In3GaN4 (indium gallium nitride) (space group No. 12), -1.6% isotropic strain within the (001) plane; DFT (PBEsol) (remark: doubtful); hole mass (harmonic mean over directions): 0.859 m_e
NbN (niobium nitride) (space group No. 109); DFT (PBEsol) (remark: doubtful: the gap is so narrow that the bands may be inverted); hole mass (harmonic mean over directions): 0.852 m_e
hexagonal Ni2In (space group P63/mmc); TPSS; density of states within about 0.2 eV of the Fermi level: 0.688 states/eV per atom
tetragonal Nb5Ge3, +1% isotropic strain within the (001) plane; MACE-MPA-0 (machine-learned potential); energy relative to the unstrained cell: 3.586 meV/atom; mean in-plane stress, positive in tension: 3.342 GPa